Relaxed structures from a DFT study of the gas-phase protolysis NiCl2 + CH3SH → Ni(CH3S)Cl + HCl

They can include metastable forms and fragments. Learned potentials proposed many of the starting structures.

A free molecule (1 C, 1 Cl, 3 H, 1 Ni and 1 S atoms, triplet), relaxed in ωB97X-D3(BJ):
7
pbc="F F F"
Ni -1.779 0.49 0.304
C 1.06 -0.417 -0.322
H 1.078 0.319 0.494
H 1.512 -1.353 0.034
H 1.656 -0.032 -1.16
S -0.621 -0.766 -0.911
Cl -2.905 1.759 1.56

The reactants' complex (1 C, 2 Cl, 4 H, 1 Ni and 1 S atoms, triplet), relaxed in ωB97X-D3(BJ):
9
pbc="F F F"
Ni -1.789 0.498 -0.538
Cl -2.02 2.583 -0.899
Cl -2.027 -1.6 -0.827
C 1.141 -0.72 0.318
H 0.659 -1.674 0.566
H 1.259 -0.657 -0.77
H 2.109 -0.64 0.828
S 0.03 0.566 0.922
H 0.638 1.644 0.4
